According to PET-OMat-S (machine-learned potential), the neutral N interstitial (N_i) in Pd3Ni (P4/mmm) (32-atom simulation cell, Pd-rich chemical potentials) has an E_f of 0.75 eV.
According to PBEsol, a neutral Al-on-As antisite in Ti6AlAs2 (P31m) (27-atom cell, from the pure elements) has an E_f of 2.33 eV.
At the MACE-MPA-0 (machine-learned potential) level, a neutral Sc-on-Y antisite (ScY) (site 3 of 4) in Y4ScSe7 (Cm) (relative to the pure elements, supercell of 36 atoms) shows an E_f of 0.81 eV.
According to PET-OMat-S (machine-learned potential), a neutral Ni self-interstitial (Ni_i) in Ca2Pd3NiAs4 (P-4m2) (relative to the pure elements, supercell of 30 atoms) has an E_f of 0.98 eV.
At the PBEsol level, a neutral Ti-on-vanadium antisite (Ti_V) (site 2 of 2) in V2Ti2MoC5 (R3m) (relative to the pure elements, supercell of 40 atoms) shows an E_f of -0.82 eV.
At the PET-OMat-S (machine-learned potential) level, a neutral Pt-on-Pd antisite (PtPd) in Sc4Pt2PdAg (R-3m) (relative to the pure elements, supercell of 32 atoms) shows an E_f of -0.61 eV.
According to LDA, a neutral Ga-on-P antisite (GaP) (next to 2 Ga and 2 In) in In4GaP2As3 (P1) (relative to the pure elements, supercell of 30 atoms) (remark: doubtful: it includes the strain energy of another functional's geometry) has an E_f of 1.58 eV.
According to BEEF-vdW, a neutral H interstitial in BaCu2GeS4 (P3121) (24-atom cell, from the pure elements) (remark: doubtful: it includes the strain energy of another functional's geometry) has an E_f of 1.14 eV.
According to r2SCAN, a neutral As-on-Sb antisite (AsSb) (next to 4 In) in In5Al2As4Sb3 (Cm) (relative to the pure elements, supercell of 28 atoms) has an E_f of -0.39 eV.
According to PBEsol, a neutral H interstitial in LaPdIn4Ga2 (P4/mmm) (32-atom cell, from the pure elements) (remark: doubtful: a label or description may not fit the structure that was computed) has an E_f of 0.52 eV.
According to rVV10, the neutral N interstitial (N_i) in ScHf3Te8 (C2/m) (relative to the pure elements, supercell of 24 atoms) has an E_f of 0.31 eV.
According to SevenNet-0+D3(BJ) (machine-learned potential), the neutral O interstitial (O_i) in ordered Cs0.75Rb0.25Br (I4/mmm) (relative to the pure elements, supercell of 32 atoms) has an E_f of 0.74 eV.
According to PET-OMat-S (machine-learned potential), a neutral vacancy on the Si sublattice (VSi) (site 4 of 4) in Nb4IrPd3Si4 (Pm) (relative to the pure elements, supercell of 24 atoms) has an E_f of 3.12 eV.
At the PET-OMat-S (machine-learned potential) level, a neutral Ge-on-Sn antisite (GeSn) (site 1 of 4) in ordered Sn0.4Ge0.6 (Cm) (30-atom simulation cell, Sn-rich chemical potentials) shows an E_f of -0.03 eV.
At the rVV10 level, a neutral Al-on-Au antisite (AlAu) in ZrAuAl2 (P4/mmm) (relative to the pure elements, supercell of 32 atoms) (remark: doubtful: it includes the strain energy of another functional's geometry) shows an E_f of -0.15 eV.
At the PBEsol level, a neutral vacancy on the Ba sublattice (VBa) (next to 4 Pd and 8 Sn) in Ba2PdSn3 (Fmmm) (relative to the pure elements, supercell of 24 atoms) shows an E_f of 3.46 eV.
At the PET-OMAD-S (machine-learned potential) level, a neutral Te-on-Se antisite (TeSe) (site 4 of 8) in a sheet of ordered MoSe1.6Te0.4 (relative to the pure elements, supercell of 30 atoms) shows an E_f of 0.75 eV.
At the r2SCAN level, a neutral In-on-Al antisite (InAl) (site 1 of 3) in Sc6InAl5 (Immm) (relative to the pure elements, supercell of 24 atoms) shows an E_f of 0.06 eV.
At the r2SCAN+D4 level, a neutral Sb self-interstitial (Sb_i) in Sb8Te3 (C2/m) (33-atom simulation cell, Sb-rich chemical potentials) (remark: doubtful: it includes the strain energy of another functional's geometry) shows an E_f of 2.14 eV.
At the HSE06 level, a neutral vacancy on the Ga sublattice (VGa) in Sc2GaAlN4 (C2/m) (relative to the pure elements, supercell of 32 atoms) (remark: doubtful: it includes the strain energy of another functional's geometry) shows an E_f of 7.56 eV.
At the SevenNet-0 (machine-learned potential) level, a neutral Mo-on-Nb antisite (MoNb) (site 1 of 2) in ordered Ta0.25Nb0.75Mo (Pmmm) (relative to the pure elements, supercell of 32 atoms) shows an E_f of 0.32 eV.
According to r2SCAN+D3(BJ)-ATM, a neutral In-on-Al antisite (site 4 of 4) in InAl4P4Sb (R3m) (40-atom cell, from the pure elements) has an E_f of 0.60 eV.
According to r2SCAN, a neutral vacancy on the Y sublattice (VY) (3-fold site) in Y8BTe4S3 (R-3m) (relative to the pure elements, supercell of 32 atoms) has an E_f of 1.44 eV.
According to r2SCAN, a neutral Nb-on-Sc antisite in ScNb2Rh9 (P4/mmm) (48-atom cell, from the pure elements) has an E_f of 0.15 eV.